formula & case & method & remark & shortest pseudocubic lattice parameter [Å] & intermediate edge length of the pseudocubic cell [Å] & largest of the three pseudocubic cell lengths [Å] \\
\hline
lanthanum and niobium co-doped HfO$_{2}$, antipolar orthorhombic phase (Pbca), at 6.25% and 6.25% of cation sites, respectively & 0% biaxial strain relative to the polar phase's (001) plane, lowest-energy orientation for this phase, one Hf$_{28}$La$_{2}$Nb$_{2}$O$_{64}$ SQS cell & r2SCAN meta-GGA & not checked against measurements & 5.045 & 5.070 & 5.276 \\
yttrium and molybdenum co-doped Hf$_{0.5}$Zr$_{0.5}$O$_{2}$, monoclinic P21/c polymorph, 12.5% and 6.25% of cation sites respectively & zero pressure, one Hf$_{13}$Zr$_{13}$Y$_{4}$Mo$_{2}$O$_{64}$ SQS & r²SCAN+rVV10 & not checked against measurements & 5.134 & 5.233 & 5.279 \\